Calculated properties

gaseous LuMe2 (name: dimethyllutetium) was studied in ωB97M-V//ωB97X-D3(BJ), where its Lu(6s) character of the hole left by vertical ionisation equals 58 %, its Lu(5d) character of the hole left by vertical ionisation equals 15 %, its C(2p) character of the hole left by vertical ionisation equals 6 %, its hole-orbital weight outside the occupied free-atom shells (vertical ionization) equals 17 % and its r_rms of the orbital vacated on vertical ionisation equals 2.0 angstrom.
gaseous LuBr (name: lutetium monobromide) was studied in ωB97M-V//ωB97X-D3(BJ), where its Lu(6s) character of the hole left by vertical ionisation equals 83 %, its Br(4p) character of the hole left by vertical ionisation equals 5 %, its Lu(5d) character of the hole left by vertical ionisation equals 4 %, its hole-orbital weight outside the occupied free-atom shells (vertical ionization) equals 6 % and its r_rms of the orbital vacated on vertical ionisation equals 2.1 angstrom.
Within ωB97M-V//ωB97X-D3(BJ), gaseous Lu(OH) (name: hydroxolutetium) is found to have a Lu(6s) character of the hole left by vertical ionisation of 89 %, a hole-orbital weight outside the occupied free-atom shells (vertical ionization) of 6 % and a r_rms of the orbital vacated on vertical ionisation of 2.1 angstrom.
Within ωB97M-V//ωB97X-D3(BJ), gaseous LuI2 (name: lutetium diiodide) is found to have a Lu(6s) character of the hole left by vertical ionisation of 60 %, a Lu(5d) character of the hole left by vertical ionisation of 17 %, an I(5p) character of the hole left by vertical ionisation of 7 %, a hole-orbital weight outside the occupied free-atom shells (vertical ionization) of 15 % and a r_rms of the orbital vacated on vertical ionisation of 1.9 angstrom.
gaseous LuCl (name: lutetium monochloride) was studied in ωB97M-V//ωB97X-D3(BJ), where its Lu(6s) character of the hole left by vertical ionisation equals 85 %, its Lu(5d) character of the hole left by vertical ionisation equals 4 %, its hole-orbital weight outside the occupied free-atom shells (vertical ionization) equals 6 % and its r_rms of the orbital vacated on vertical ionisation equals 2.0 angstrom.